Calculated properties

When CsAlI4 (space group P6_222, No. 180) is calculated with DFT (PBE), the ρ_calc is 2.63 g cm⁻³, the formation energy with respect to competing phases is 16 meV per atom and the cohesive energy (E_coh) is 2.60 eV per atom. When Li3Ni3ReO8 (space group R-3m) is calculated with r²SCAN+U, the ρ_calc is 5.70 g cm⁻³ and the formation energy with respect to competing phases is 115 meV per atom.